First-principles data

r2SCAN+D3(BJ) predicts that tetragonal thorium nitride bromide (P4/nmm, #129) (-1% equibiaxial strain in (001)) has a calculated energy band gap of 2.85 eV.